First-principles data

* Co₅Ga₂P (Pbam): GGA-PBE magnetic moment 0.22 μB/atom
* WVS₄ (R3m): GGA-PBE magnetic moment 0.13 μB/atom
* nickel (Ni), -1.5% biaxial strain in the (111) plane, other dimensions held: GGA-PBE magnetic moment 0.61 μB/atom [experiment: unstrained Ni (Fm-3m): saturation moment per atom 0.605 μB]
* Cr₄Sb₂O₉ (Pbam): PBE+U magnetic moment 0.80 μB/atom
* CdNiCl₄ (C2/m), +2.4% uniaxial strain along [010]: r2SCAN+rVV10 magnetic moment 0.33 μB/atom
* Sr2HfRuO6 (I4/m), +1.12% shear strain between [110] and [001]: GGA-PBE magnetic moment 0.20 μB/atom
* α-cobalt (P6₃/mmc), +2% uniaxial strain along [0001]: r2SCAN meta-GGA magnetic moment 1.78 μB/atom [experiment: unstrained Co (P63/mmc): saturation moment per atom 1.7 μB (bulk)]
* MnFeTe₂ (P3̄m1), +0.5% biaxial strain in the (0001) plane: GGA-PBEsol magnetic moment 1.20 μB/atom
* Co₂NiGaN (P4/mmm): DFT-LDA magnetic moment 0.26 μB/atom
* BaFe₂P₂Br₂ (C2/m): r2SCAN meta-GGA magnetic moment 0.58 μB/atom
* CaMnSnO₄ (Imma), +3% uniaxial strain along [100]: DFT-LDA magnetic moment 0.69 μB/atom
* FeGe2 (Fmmm), +3% shear strain between [100] and [001]: GGA-PBE magnetic moment 0.00 μB/atom
* GdCo₂Ni₂B (Cmm2): PBE+U magnetic moment 0.94 μB/atom
* gamma′-Ni3Al (Pm-3m): r2SCAN meta-GGA magnetic moment 0.22 μB/atom [experiment: saturation moment per atom 0.0563 μB (magnetization measurement)]
* Mn₃RuSn₄ (R3), at 4 GPa: GGA-PBE magnetic moment 0.94 μB/atom
* LaGdCuO₄ (I4mm): GGA-PBEsol magnetic moment 1.00 μB/atom
* NaIn₂CrF₆ (Fm3̄m): r2SCAN meta-GGA magnetic moment 0.30 μB/atom
* RbMnInF6 (Imma): r2SCAN meta-GGA magnetic moment 0.00 μB/atom
* cobalt metasilicate (CoSiO₃) (R3̄): r2SCAN meta-GGA magnetic moment 0.00 μB/atom
* LiNiVO4 (Cmcm): AM05 magnetic moment 0.29 μB/atom
* Na2LiCrF7 (Ima2): r2SCAN meta-GGA magnetic moment 0.18 μB/atom
* MnCoPdNi (Pmmm), +1% biaxial strain in the (001) plane: DFT-LDA magnetic moment 1.33 μB/atom
* PbVO₂S (P4/mmm), at 3 GPa: BLYP magnetic moment 0.20 μB/atom
* HfVO4 (P-4m2), on the lattice of HfSnO4: GGA-PBEsol magnetic moment 0.17 μB/atom